Simulation summary

gaseous YO (name: yttrium monoxide) was studied in ωB97X-D3(BJ), where its ZPVE equals 0.056 eV and its ω<sub>e</sub> equals 900 1/cm. Within ωB97X-D3(BJ), gaseous ZnMe(NEtMe)⁻ (doublet, anion of: (ethylmethylamido)(methyl)zinc) (remark: the ion is at best metastable) is found to have a ZPVE of 3.887 eV. gaseous Cu(OMe)2 (name: dimethoxocopper) was studied in ωB97X-D3(BJ), where its ZPVE equals 2.256 eV. gaseous InBr3⁻ (doublet, anion of: indium tribromide) was studied in ωB97X-D3(BJ), where its ZPVE equals 0.051 eV. gaseous BaBr⁻ (singlet, anion of: barium monobromide) was studied in ωB97X-D3(BJ), where its ZPVE equals 0.012 eV and its ω<sub>e</sub> equals 193 1/cm. Within ωB97X-D3(BJ), gaseous WOF4⁻ (doublet, anion of: tetrafluorooxotungsten) is found to have a ZPVE of 0.307 eV, a lowest harmonic vibrational frequency of 73 1/cm and a highest vibrational frequency in the harmonic approximation of 1051 1/cm. Within ωB97X-D3(BJ), gaseous Ru(PhEt)(C4H6)⁺ (doublet, cation of: (butadiene)(ethylbenzene)ruthenium) is found to have a ZPVE of 6.809 eV. Within ωB97X-D3(BJ), gaseous MgF2 (name: magnesium difluoride) is found to have a ZPVE of 0.110 eV. Within ωB97X-D3(BJ), gaseous SiCl(NMe2)2 (name: chlorobis(dimethylamido)silicon) is found to have a ZPVE of 4.589 eV. gaseous AlH2(NEtMe) (name: (ethylmethylamido)dihydridoaluminium) was studied in ωB97X-D3(BJ), where its ZPVE equals 3.408 eV. Within ωB97X-D3(BJ), gaseous MoO2Cl(NMe2)⁻ (doublet, anion of: chloro(dimethylamido)dioxomolybdenum) is found to have a ZPVE of 2.412 eV. Within ωB97X-D3(BJ), gaseous Ga(SiCl3)Cl2 (name: dichloro(trichlorosilyl)gallium) is found to have a ZPVE of 0.249 eV, a lowest harmonic vibrational frequency of 11 1/cm and a highest vibrational frequency in the harmonic approximation of 616 1/cm. gaseous Hf(OH)2 (name: dihydroxohafnium) was studied in ωB97X-D3(BJ), where its ZPVE equals 0.693 eV, its lowest harmonic vibrational frequency equals 75 1/cm and its highest vibrational frequency in the harmonic approximation equals 4011 1/cm. gaseous SiCl2BrI⁻ (doublet, anion of: bromodichloroiodosilane) was studied in ωB97X-D3(BJ), where its ZPVE equals 0.127 eV, its lowest harmonic vibrational frequency equals 63 1/cm and its highest vibrational frequency in the harmonic approximation equals 501 1/cm. gaseous FeO(OH)2⁻ (sextet, anion of: dihydroxooxoiron) was studied in ωB97X-D3(BJ), where its ZPVE equals 0.763 eV, its lowest harmonic vibrational frequency equals 146 1/cm and its highest vibrational frequency in the harmonic approximation equals 3904 1/cm. gaseous Mo(MeCp)(CO)(NO) (name: carbonyl(methylcyclopentadienyl)(nitrosyl)molybdenum) was studied in ωB97X-D3(BJ), where its ZPVE equals 3.534 eV. gaseous PH(NMe2)⁻ (singlet, anion of: (dimethylamido)hydridophosphorus) was studied in ωB97X-D3(BJ), where its ZPVE equals 2.433 eV. Within ωB97X-D3(BJ), gaseous AlCl3⁺ (doublet, cation of: aluminium trichloride) is found to have a ZPVE of 0.124 eV. Within ωB97X-D3(BJ), gaseous SiH3(NHtBu)⁺ (doublet, cation of: (tert-butylamino)silane) is found to have a ZPVE of 4.454 eV. gaseous SiMe(NEt2) (name: (diethylamido)(methyl)silicon) was studied in ωB97X-D3(BJ), where its ZPVE equals 4.831 eV. Within ωB97X-D3(BJ), gaseous Ge2H6⁺ (doublet, cation of: digermane) is found to have a ZPVE of 1.224 eV, a lowest harmonic vibrational frequency of 105 1/cm and a highest vibrational frequency in the harmonic approximation of 2267 1/cm. Within ωB97X-D3(BJ), gaseous Se(CF3)⁺ (triplet, cation of: (trifluoromethyl)selenium) is found to have a ZPVE of 0.386 eV, a lowest harmonic vibrational frequency of 222 1/cm and a highest vibrational frequency in the harmonic approximation of 1321 1/cm. Within ωB97X-D3(BJ), gaseous ZnCl2(AsH3) (name: (arsine)dichlorozinc) is found to have a ZPVE of 0.732 eV, a lowest harmonic vibrational frequency of 24 1/cm and a highest vibrational frequency in the harmonic approximation of 2352 1/cm. gaseous BMe3(OH2) (name: aquatrimethylboron) was studied in ωB97X-D3(BJ), where its ZPVE equals 3.802 eV. Within ωB97X-D3(BJ), gaseous Rh(EtCp)(C2H4)⁺ (doublet, cation of: (ethylcyclopentadienyl)(ethylene)rhodium) is found to have a ZPVE of 5.335 eV. Within ωB97X-D3(BJ), gaseous ReI4⁻ (quintet, anion of: rhenium tetraiodide) is found to have a ZPVE of 0.065 eV, a lowest harmonic vibrational frequency of 22 1/cm and a highest vibrational frequency in the harmonic approximation of 217 1/cm. gaseous BMe(OiPr) (name: isopropoxo(methyl)boron) was studied in ωB97X-D3(BJ), where its ZPVE equals 3.769 eV. Within ωB97X-D3(BJ), gaseous SbHCl2 (name: dichlorohydridoantimony) is found to have a ZPVE of 0.262 eV. gaseous SiCl3(OtBu) (name: (tert-butoxy)trichlorosilane) was studied in ωB97X-D3(BJ), where its ZPVE equals 3.633 eV. gaseous Mo(NtBu)2Me⁻ (singlet, anion of: bis(tert-butylimido)(methyl)molybdenum) was studied in ωB97X-D3(BJ) (remark: a ground state's spin is unsure), where its ZPVE equals 7.798 eV. gaseous InBr3(OMe2)⁻ (doublet, in loosely held pieces, anion of: tribromo(dimethyl ether)indium) was studied in ωB97X-D3(BJ), where its ZPVE equals 2.251 eV. gaseous SnCl2(PMe3)⁻ (doublet, anion of: dichloro(trimethylphosphine)tin) was studied in ωB97X-D3(BJ), where its ZPVE equals 3.170 eV.